1. Mn-Co-Rh-Al compound Mn₂CoRh₅Al₈ (I4/mmm): MACE-MPA-0 (machine-learned potential) E_f -0.81 eV per atom